Simulation summary

Pb2HgSnTe3Se in Pm by PET-MAD-S 1.6 (machine-learned potential) (remark: doubtful: the cell and its end members may not have kept one structure) -> energy of mixing from Pb2HgSnTe4 and Pb2HgSnSe4 in the P2/m structure 1.787 meV/atom